Calculated properties

ωB97M-V//r2SCAN+rVV10 gives the reaction O-[C5H10F3Si]* + MoO2Cl2 → O-MoOCl2(O[C5H10F3Si])* at a full inhibitor layer of (dimethylamino)dimethyl(3,3,3-trifluoropropyl)silane (bound by SiMe2(C2H4CF3)(NMe2) + H* → SiC5H10F3* + C2H7N; 2.1 per nm²) on amorphous SiO2 with 4.1 OH/nm² (1.45 nm² supercell) (remark: not checked against measurements; one patch of a glass that a learned potential made; the slab has a lower form) a final-state energy with products adsorbed, relative to reactants at infinite separation of -0.25 eV. r2SCAN+rVV10 predicts that the reaction Mo(cht)(CO)2* + H2 → Mo(cht)(CO)(H2)* + CO (with further changes of bonds) on amorphous HfO2 with 6.7 OH per nm², carrying the product of Mo(cht)(CO)3 → Mo(cht)(CO)2* + CO (1.19 nm² cell) (remark: not checked against measurements; one patch of a glass that a learned potential made; the precursor's own reaction is doubtful; the reference surface relaxed to a lower form; the surface rearranged as it relaxed) has a final-state energy with products adsorbed, relative to reactants at infinite separation of 1.50 eV. rev-vdW-DF2//r2SCAN+rVV10 predicts that the reaction SiH2I2 → SiH2I* + I* at a full inhibitor layer of butanethiol (bound by BuSH → C4H9S* + ½ H2; 6.1 per nm²), less one molecule per cell, on bare W(110) (1.48 nm² cell) (remark: not checked against measurements; a product has no bond to the surface, and might desorb; other bonds change too; the inhibitors move aside, over an unknown barrier; the reference layer relaxed to a lower form) has a final-state energy with products adsorbed, relative to reactants at infinite separation of -2.42 eV. optB88-vdW//r2SCAN+rVV10 gives the reaction Ge-H* + MoCl5 → Ge-MoCl4* + HCl on Si-OH/Ge-H-terminated Si0.5Ge0.5(100), every dimer having OH on its Si and H on its Ge, on alternate sides of the row (1.22 nm² supercell) (remark: not checked against measurements; one random arrangement of the alloy) a ΔE_r for non-interacting reactants going to non-interacting products of -1.16 eV. rev-vdW-DF2//r2SCAN+rVV10 gives the reaction Ru(acac)2(CO)2 → Ru(acac)2(CO)* + CO (Ru(acac)2(CO)2 = bis(acetylacetonato)dicarbonylruthenium) on amorphous Al2O3 with 7.2 OH per nm² (2.22 nm² cell) (remark: not checked against measurements; one patch of a glass that a learned potential made; the slab has a lower form) a ΔE_r for non-interacting reactants going to non-interacting products of 0.28 eV. optB88-vdW//r2SCAN+rVV10 gives the reaction Mo(PhEt)(PhEt·H)* + H2 → MoH(PhEt)* + PhEt·H2 on O-Mo(PhEt)(PhEt·H)*-modified a-Ta2O5 (4.7 OH per square nanometre), the chemisorbed product of O-H* + Mo(PhEt)2 → O-Mo(PhEt)(PhEt·H)* (1.27 nm² supercell) (remark: not checked against measurements; one patch of a glass that a learned potential made; the precursor's own reaction is doubtful; the reference surface isn't in its lowest form; the slab has a lower form; the surface rearranged as it relaxed) a final-state energy with products adsorbed, relative to reactants at infinite separation of 0.19 eV, a ΔE_r for non-interacting reactants going to non-interacting products of 0.48 eV and a desorption energy E_des of the gas-phase product of 0.29 eV. RPBE//r2SCAN+rVV10 predicts that the reaction LaCp3 → C15H14La* + H* (by C-H scission, with the H going to the surface's N; LaCp3 = tris(cyclopentadienyl)lanthanum) on bare TiN(100) (1.16 nm² cell) (remark: not checked against measurements) has a final-state energy with products adsorbed, relative to reactants at infinite separation of 1.81 eV. ωB97M-V//r2SCAN+rVV10 gives the reaction N-H* + MoCp2H2 → N-MoH(C5H5)2* + H2 (MoCp2H2 = bis(cyclopentadienyl)dihydridomolybdenum) at a full inhibitor layer of acetic acid (bound by AcOH + NH2* → C2H3O2* + NH3; 4.3 per nm²), less one molecule per cell, on amorphous Si3N4 with 4.3 NH2 and 4.3 NH per nm² (1.16 nm² cell) (remark: not checked against measurements; its edge-sharing tetrahedra may be unusually reactive; one patch of a glass that a learned potential made; the slab has a lower form) a final-state energy with products adsorbed, relative to reactants at infinite separation of 0.71 eV and a ΔE_r for non-interacting reactants going to non-interacting products of 0.81 eV. optB88-vdW//r2SCAN+rVV10 gives the reaction [C6H8]H* + RuO4 → [C6H8]ORuO2(OH)* at a full inhibitor layer of 1-hexyne (bound by BuCCH → C6H9* + ½ H2; 6.3 per nm²) on bare (0001) face of ruthenium (1.57 nm² supercell) (remark: not checked against measurements) a final-state energy with products adsorbed, relative to reactants at infinite separation of -1.39 eV. rev-vdW-DF2//r2SCAN+rVV10 gives the reaction O-H* + Ru(EtCp)2 → O-Ru(EtCp)* + EtCpH (Ru(EtCp)2 = bis(ethylcyclopentadienyl)ruthenium) at a full inhibitor layer of bis(dimethylamino)dimethylsilane (bound by SiMe2(NMe2)2 + H* → SiC4H12N* + C2H7N; 1.9 per nm²) on amorphous-like RuO2 layer on Ru(0001) with 3.8 surface OH per nm² (modelling Ru's native oxide) (1.57 nm² supercell) (remark: not checked against measurements; its electronic state is in doubt; one patch of a glass that a learned potential made) a ΔE_r for non-interacting reactants going to non-interacting products of 1.42 eV. r2SCAN+rVV10 gives the reaction C4H9S* → C4H9* + S* at a full inhibitor layer of butanethiol (bound by BuSH → C4H9S* + H*; 4.4 per nm²) on clean (010) surface of orthorhombic NiSi (Pnma, b < a and b < c) (1.13 nm² supercell) (remark: this method missed its lab check on layers' densities and losses; the products may lie far above their lowest places; the slab has a lower form) an energy of reaction to the adsorbed products of 0.13 eV. ωB97M-V//r2SCAN+rVV10 predicts that the reaction RuH(PhEt)* + H2 → RuH2(PhEt·H)* on Si(100)-(2×1), with one H on each dimer atom, carrying the product of Ru(PhEt)(Et-chd) → Ru(PhEt)* + Et-chd (1.18 nm² supercell) (remark: not checked against measurements; the path runs on past a lower product; the precursor's own reaction is doubtful) has a final-state energy with products adsorbed, relative to reactants at infinite separation of 1.13 eV. RPBE//r2SCAN+rVV10 gives the reaction Mo(C6H6)2 → Mo(C6H6)* + C6H6* on clean distorted cubic-phase TaN(100) (1.54 nm² supercell) (remark: not checked against measurements; a structure isn't fully relaxed; its electronic state is in doubt; the ideal slab's distortion is peculiar to this cell) a final-state energy with products adsorbed, relative to reactants at infinite separation of -1.13 eV. optB88-vdW//r2SCAN+rVV10 gives the reaction Cl* + MoO2Cl2 → MoO2Cl3* (bound by one of its O in the place of that Cl) on Cu(100)(c(2×2))-Cl with Cl at θ = 0.5 in hollow sites of fourfold coordination (1.01 nm² supercell) (remark: not checked against measurements; the product is barely a minimum) a final-state energy with products adsorbed, relative to reactants at infinite separation of 0.32 eV. RPBE//r2SCAN+rVV10 predicts that the reaction MoO2(acac)2 → MoO(acac)2* + O* (MoO2(acac)2 = bis(acetylacetonato)dioxomolybdenum) on bare (111) face of platinum (1.67 nm² supercell) (remark: not checked against measurements; its electronic state is in doubt) has a final-state energy with products adsorbed, relative to reactants at infinite separation of 1.83 eV. rev-vdW-DF2//r2SCAN+rVV10 predicts that the reaction Ru(C6H6)(chd·H)* + H2 → RuH(C6H6)* + chd·H2 on a-TiO2/O-Ru(C6H6)(chd·H)* with 4.1 OH nm⁻², formed via O-H* + Ru(C6H6)(chd) → O-Ru(C6H6)(chd·H)* (1.46 nm² supercell) (remark: not checked against measurements; one patch of a glass that a learned potential made) has a final-state energy with products adsorbed, relative to reactants at infinite separation of 0.49 eV, a ΔE_r for non-interacting reactants going to non-interacting products of 1.03 eV and a desorption energy E_des of the gas-phase product of 0.54 eV.